According to PBEsol on HSE06 geometries, the Mg-Be pair (Mg_Si–Be_Si) in 4H-SiC (4H polytype, charge -1, spin 1/2, on the hexagonal site of Si and the hexagonal site of Si, about C1 symmetry) (remark: may be spin-contaminated) has a total net spin on beryllium atoms of 0.00 electrons, a total net spin on carbon atoms of 0.89 electrons, a total net spin on magnesium atoms of 0.04 electrons and a total net spin on silicon atoms of 0.06 electrons.